At the GGA-PBEsol level, orthorhombic Ga₂IrLa₅ (#55) shows a density of states within about 0.4 eV of the Fermi energy of 1.079 states/eV per atom. At the MS2 level, Bi_Ni (site 1 of 2) in rhombohedral Ni₄BaO₈ (#166) (25% Bi) shows a density of states within about 0.4 eV of the Fermi energy of 0.037 states/eV per atom, a near-EF spin polarization of 99.55 %, a total magnetic moment per cell of 3 Bohr magnetons and a maximum local spin moment of 0.857 Bohr magnetons.